DFT results

Within r2SCAN+rVV10, WMo3Se6Te2 (Cm) is found to have a unit cell dimension a of 27.58 Å, a unit-cell edge length b of 3.363 Å and a length of lattice vector c of 5.814 Å.
Within DFT (r2SCAN), Ba8Sr6Ir (R-3) is found to have a unit cell dimension a of 11.80 Å, a length of lattice vector c of 21.84 Å, a crystal density of 3.435 g cm⁻³, a mean nearest-neighbour distance of 3.742 Å and a closest atom–atom distance of 3.036 Å.
Within DFT (r2SCAN), Nb_Ta in TaIr2 (Pnma) (1 out of 8) is found to have a unit cell dimension a of 5.558 Å, a unit-cell edge length b of 3.947 Å, a length of lattice vector c of 8.363 Å, a ⟨d⟩ from the doped site to its 12 NNs of 2.805 Å and a volume change per atom of 0.013 %.
Within DFT (r2SCAN), Ta substituting for Ti in HfTiGe4 (C2/m) (1 in 6) is found to have a unit cell dimension a of 9.607 Å, a unit-cell edge length b of 3.180 Å, a length of lattice vector c of 7.169 Å, a ⟨d⟩ from the doped site to its 12 NNs of 2.885 Å and a volume change per atom of 0.115 %.